{"compound": "CH₃NH₂(ads) on Mo(321)", "method": "detailed balance with unit sticking on r2SCAN+rVV10//rev-vdW-DF2", "remark": "the same calculation in rev-vdW-DF2 missed its lab check on binding energies", "log10(k_des/s⁻¹) at 200 °C": 1.2, "log10(k_des/s⁻¹) at 300 °C": 3.7, "log10(k_des/s⁻¹) at 400 °C": 5.5}